Calculated properties

Ce5ThS6 [C2/m]
functional: r2SCAN
V/N: 24.1 A^3/atom